First-principles data

Task: estimate the DFT (r2SCAN) result for half-Heusler PtDySb.
Answer: mean atoms-in-molecules (AIM) basin volume for Dy 16.6 Å^3, mean atoms-in-molecules (AIM) basin volume for Pt 26.0 Å^3 and mean atoms-in-molecules (AIM) basin volume for Sb 28.3 Å^3